Computed values

Crystal	System	Method	Remark	Result
amorphous Si3N4 with 4.3 NH2 and 4.3 NH per nm²	reaction Mo(CO)6 → Mo(CO)5* + CO at a full inhibitor layer of butylamine (bound by BuNH2 → C4H11N*; 1.7 per nm²), less one molecule per cell,, 1.16 nm² cell, gas at 10 Pa	transition-state theory on rev-vdW-DF2//r2SCAN+rVV10	not checked against measurements; its edge-sharing tetrahedra may be unusually reactive; one patch of a glass that a learned potential made; the slab has a lower form; with estimated vibrations	log10(net TOF / s⁻¹) at 150 °C, without competing reactions -9.6; log10(net TOF / s⁻¹) at 250 °C, without competing reactions -7.8; log10(net TOF / s⁻¹) at 350 °C, without competing reactions -6.6
OH-terminated amorphous SiO2 (4.1 OH nm⁻²)	reaction O-H* + Hf(NEtMe)4 → O-Hf(NEtMe)3* + HNEtMe (Hf(NEtMe)4 = tetrakis(ethylmethylamido)hafnium) at a full inhibitor layer of acetic acid (bound by AcOH + OH* → C2H3O2* + H2O; 3.4 per nm²), 1.45 nm² surface unit cell, gas-phase pressure of 10 Pa	transition-state theory on HSE06-D3(BJ)//r2SCAN+rVV10	not checked against measurements; from a constrained structure, not a true saddle; one patch of a glass that a learned potential made; the slab has a lower form; with estimated vibrations	log10(net TOF / s⁻¹) at 150 °C, without competing reactions -5.4; log10(net TOF / s⁻¹) at 250 °C, without competing reactions -5.9; log10(net TOF / s⁻¹) at 350 °C, without competing reactions -6.2
clean TiC(100)	reaction MoCl5 → MoCl4* + Cl*, 1.21 nm² surface unit cell, gas-phase pressure of 10 Pa	transition-state theory on r2SCAN+rVV10	this method missed its lab check on sticking probabilities; the product can fall back, so it assumes a further step that takes 1 s	log10(net TOF / s⁻¹) at 150 °C, without competing reactions 0.5; log10(net TOF / s⁻¹) at 250 °C, without competing reactions 2.6; log10(net TOF / s⁻¹) at 350 °C, without competing reactions 2.5; log10(net TOF / s⁻¹) at 450 °C, without competing reactions 2.2
bare (0001) face of ruthenium	reaction HfCpCl3 → Hf(C5H5)Cl2* + Cl* (HfCpCl3 = trichloro(cyclopentadienyl)hafnium) at a full inhibitor layer of aniline (bound by aniline → C6H6N* + ½ H2; 1.9 per nm²), less one molecule per cell,, 1.57 nm² surface unit cell, gas-phase pressure of 10 Pa	transition-state theory on rev-vdW-DF2//r2SCAN+rVV10	not checked against measurements; an unconfirmed saddle; the product can fall back, so it assumes a further step that takes 1 s; with estimated vibrations	log10(net TOF / s⁻¹) at 150 °C, without competing reactions 3.9; log10(net TOF / s⁻¹) at 250 °C, without competing reactions 3.5; log10(net TOF / s⁻¹) at 350 °C, without competing reactions 3.1
OH-terminated amorphous Al2O3 (7.2 OH nm⁻²)	reaction O-H* + AlMe2(OiPr) → O-AlMe2* + iPrOH (AlMe2(OiPr) = isopropoxodimethylaluminium) at a full inhibitor layer of (dimethylamino)trimethylsilane (bound by SiMe3(NMe2) + H* → SiC3H9* + C2H7N; 2.7 per nm²), less one molecule per cell,, 1.11 nm² surface unit cell, gas-phase pressure of 10 Pa	transition-state theory on rev-vdW-DF2//r2SCAN+rVV10	not checked against measurements; one patch of a glass that a learned potential made; the slab has a lower form; with estimated vibrations	log10(net TOF / s⁻¹) at 150 °C, without competing reactions 4.4; log10(net TOF / s⁻¹) at 250 °C, without competing reactions 4.3; log10(net TOF / s⁻¹) at 350 °C, without competing reactions 4.3
bare (110) face of tungsten	reaction [C4H10O3P]H* + HfCp2Me2 → [C4H10O3P]Hf(C5H5)2Me* + CH4 (HfCp2Me2 = bis(cyclopentadienyl)dimethylhafnium) at a full inhibitor layer of butylphosphonic acid (bound by BuPO3H2 → PC4H10O3* + ½ H2; 5.4 per nm²), 1.48 nm² surface unit cell, gas-phase pressure of 10 Pa	transition-state theory on optB88-vdW//r2SCAN+rVV10	not checked against measurements; from a constrained structure, not a true saddle; the final products' energy is unknown; with estimated vibrations	log10(net TOF / s⁻¹) at 150 °C, without competing reactions -53.0; log10(net TOF / s⁻¹) at 250 °C, without competing reactions -43.6; log10(net TOF / s⁻¹) at 350 °C, without competing reactions -37.2
OH-terminated amorphous HfO2 (6.7 OH nm⁻²)	reaction C4H9S* + H2 → BuSH + H* at a full inhibitor layer of butanethiol (bound by BuSH + OH* → C4H9S* + H2O; 3.3 per nm²), 1.19 nm² surface unit cell, gas-phase pressure of 10 Pa	transition-state theory on optB88-vdW//r2SCAN+rVV10	r2SCAN+rVV10 missed its lab check on layers' densities and losses; one patch of a glass that a learned potential made	log10(net TOF / s⁻¹) at 150 °C, without competing reactions -20.2; log10(net TOF / s⁻¹) at 250 °C, without competing reactions -15.3; log10(net TOF / s⁻¹) at 350 °C, without competing reactions -12.4; log10(net TOF / s⁻¹) at 450 °C, without competing reactions -10.2
bare (111) face of copper	reaction AlMe2(OiPr) → C5H12AlO* + H* (by C-H scission; AlMe2(OiPr) = isopropoxodimethylaluminium), 0.88 nm² surface unit cell, gas-phase pressure of 10 Pa	transition-state theory on optB88-vdW//r2SCAN+rVV10	r2SCAN+rVV10 missed its lab check on sticking probabilities; assumes that the H is carried off	log10(net TOF / s⁻¹) at 150 °C, without competing reactions 4.0; log10(net TOF / s⁻¹) at 250 °C, without competing reactions 3.7; log10(net TOF / s⁻¹) at 350 °C, without competing reactions 3.0; log10(net TOF / s⁻¹) at 450 °C, without competing reactions 2.5
bare TiN(100)	reaction [C6H5S]* + Ru(EtCp)2 → EtCp* + [C6H5S]Ru(EtCp) (Ru(EtCp)2 = bis(ethylcyclopentadienyl)ruthenium) at a full inhibitor layer of benzenethiol (bound by PhSH → C6H5S* + ½ H2; 2.8 per nm²), less one molecule per cell,, 1.78 nm² cell, gas at 10 Pa	transition-state theory on rev-vdW-DF2//r2SCAN+rVV10	not checked against measurements; a lower path may exist; from a constrained structure, not a true saddle; its electronic state is in doubt; with estimated vibrations	log10(net TOF / s⁻¹) at 150 °C, without competing reactions -30.6; log10(net TOF / s⁻¹) at 250 °C, without competing reactions -24.2; log10(net TOF / s⁻¹) at 350 °C, without competing reactions -19.8
amorphous MoO3, OH coverage 4.1 nm⁻² (native MoOx model)	reaction O-H* + RuO4 → O-RuO3(OH)*, 1.46 nm² surface unit cell, gas-phase pressure of 10 Pa	transition-state theory on rev-vdW-DF2//r2SCAN+rVV10	this method missed its lab check on sticking probabilities; an upper limit; from a constrained structure, not a true saddle; one patch of a glass that a learned potential made; the product can fall back, so it assumes a further step that takes 1 s; with estimated vibrations	log10(net TOF / s⁻¹) at 150 °C, without competing reactions -18.5; log10(net TOF / s⁻¹) at 250 °C, without competing reactions -17.2; log10(net TOF / s⁻¹) at 350 °C, without competing reactions -16.3; log10(net TOF / s⁻¹) at 450 °C, without competing reactions -15.6
amorphous WO3, OH coverage 4.1 nm⁻² (native WOx model)	reaction O-H* + MoOCl4 → O-MoOCl3* + HCl, 1.46 nm² surface unit cell, gas-phase pressure of 10 Pa	transition-state theory on optB88-vdW//r2SCAN+rVV10	r2SCAN+rVV10 missed its lab check on sticking probabilities; a lower path may exist; one patch of a glass that a learned potential made; the saddle may be that of another motion	log10(net TOF / s⁻¹) at 150 °C, without competing reactions 2.5; log10(net TOF / s⁻¹) at 250 °C, without competing reactions 2.1; log10(net TOF / s⁻¹) at 350 °C, without competing reactions 1.7; log10(net TOF / s⁻¹) at 450 °C, without competing reactions 1.5
4H-SiC(0001) surface with one OH group bonded to each topmost Si	reaction O-H* + RuO4 → O-RuO3(OH)*, 0.98 nm² surface unit cell, gas-phase pressure of 10 Pa	transition-state theory on HSE06-D3(BJ)//r2SCAN+rVV10	r2SCAN+rVV10 missed its lab check on sticking probabilities; a higher saddle may lie on the way; an electron probably moves on adsorption; on the hexagonally stacked one of this polytype's two terraces; the path was followed in a higher electronic state; the product can fall back, so it assumes a further step that takes 1 s	log10(net TOF / s⁻¹) at 150 °C, without competing reactions -25.7; log10(net TOF / s⁻¹) at 250 °C, without competing reactions -23.2; log10(net TOF / s⁻¹) at 350 °C, without competing reactions -21.5; log10(net TOF / s⁻¹) at 450 °C, without competing reactions -20.2
bare (0001) face of cobalt	reaction [C5H14NSi]* + MoO2Cl2 → Cl* + [C5H14NSi]MoO2Cl* at a full inhibitor layer of (dimethylamino)trimethylsilane (bound by SiMe3(NMe2) → SiC5H14N* + ½ H2; 2.0 per nm²), less one molecule per cell,, 1.47 nm² surface unit cell, gas-phase pressure of 10 Pa	transition-state theory on r2SCAN+rVV10	not checked against measurements; other bonds change too; the product can fall back, so it assumes a further step that takes 1 s; with estimated vibrations	log10(net TOF / s⁻¹) at 250 °C, without competing reactions -0.4; log10(net TOF / s⁻¹) at 400 °C, without competing reactions -0.3; log10(net TOF / s⁻¹) at 550 °C, without competing reactions -0.3
OH-terminated amorphous TiO2 (4.1 OH nm⁻²)	reaction O-H* + Ru(tmm)(CO)3 → O-Ru(CO)3(tmm·H)* (Ru(tmm)(CO)3 = tricarbonyl(trimethylenemethane)ruthenium) at a full inhibitor layer of trimethoxy(propyl)silane (bound by Si(nPr)(OMe)3 + H* → SiC5H13O2* + CH4O; 2.0 per nm²), less one molecule per cell,, 1.46 nm² surface unit cell, gas-phase pressure of 10 Pa	transition-state theory on r2SCAN+rVV10	not checked against measurements; one patch of a glass that a learned potential made; the product can fall back, so it assumes a further step that takes 1 s; with estimated vibrations	log10(net TOF / s⁻¹) at 150 °C, without competing reactions -6.8; log10(net TOF / s⁻¹) at 250 °C, without competing reactions -7.8; log10(net TOF / s⁻¹) at 350 °C, without competing reactions -8.8
bare (111) face of platinum	reaction HfCl4 → HfCl3* + Cl* at a full inhibitor layer of bis(dimethylamino)dimethylsilane (bound by SiMe2(NMe2)2 → SiC6H17N2* + ½ H2; 1.2 per nm²), less one molecule per cell,, 1.67 nm² surface unit cell, gas-phase pressure of 10 Pa	transition-state theory on rev-vdW-DF2//r2SCAN+rVV10	not checked against measurements; an unconfirmed saddle; the product can fall back, so it assumes a further step that takes 1 s; with estimated vibrations	log10(net TOF / s⁻¹) at 150 °C, without competing reactions -2.0; log10(net TOF / s⁻¹) at 250 °C, without competing reactions -1.5; log10(net TOF / s⁻¹) at 350 °C, without competing reactions -1.1
hydroxylated m-ZrO2(-111) slab carrying 4.5 bridging OH per nm²	reaction C4H10O3P* + H2 → BuPO3H2 + H* at a full inhibitor layer of butylphosphonic acid (bound by BuPO3H2 + OH* → PC4H10O3* + H2O; 4.5 per nm²), 1.33 nm² surface unit cell, gas-phase pressure of 10 Pa	transition-state theory on ωB97M-V//r2SCAN+rVV10	r2SCAN+rVV10 missed its lab check on layers' densities and losses; an unconfirmed saddle; other bonds change too; the reference surface relaxed to a lower form; the saddle may be that of another motion; with estimated vibrations	log10(net TOF / s⁻¹) at 150 °C, without competing reactions -33.3; log10(net TOF / s⁻¹) at 250 °C, without competing reactions -26.3; log10(net TOF / s⁻¹) at 350 °C, without competing reactions -21.6; log10(net TOF / s⁻¹) at 450 °C, without competing reactions -18.2
bare (110) face of molybdenum	reaction MoO2Cl2 → MoO2Cl* + Cl* at a full inhibitor layer of CF3COOH (bound by CF3COOH → C2OF3* + O* + ½ H2; 3.9 per nm²), less one molecule per cell,, 1.54 nm² surface unit cell, gas-phase pressure of 10 Pa	transition-state theory on r2SCAN+rVV10	not checked against measurements; no saddle was found; the product can fall back, so it assumes a further step that takes 1 s; the products lie above the transition state; with estimated vibrations	log10(net TOF / s⁻¹) at 250 °C, without competing reactions -2.7; log10(net TOF / s⁻¹) at 400 °C, without competing reactions -2.1; log10(net TOF / s⁻¹) at 550 °C, without competing reactions -2.5